Computed values

formula  space group  method  formation energy per atom [eV per atom]
Zn6S4SeTe  P3m1  PET-OMat-S (machine-learned potential)  -0.70